Simulation summary

Au3K3P2 (#166); MACE-MPA-0 (machine-learned potential) (remark: doubtful: it relaxed to a cell whose proportions differ from the given one's by over 8%); elastic modulus C11 14.03 GPa; elastic modulus C12 9.67 GPa; elastic modulus C13 14.47 GPa; elastic modulus C33 44.23 GPa; elastic modulus C44 1.02 GPa
SnSi11 (#25); DFT-PBEsol; Debye characteristic temperature from elastic data 527.0 K
Zn2Au2YSr (#164); BEEF-vdW; enthalpy of formation -0.62 eV per atom
wurtzite AlP (P63mc), at 3 GPa; DFT-HSE06; computed electronic band gap 2.65 eV; vs measured: AlP (phase not stated) at ambient pressure: band gap = 2.5 eV (rounded value)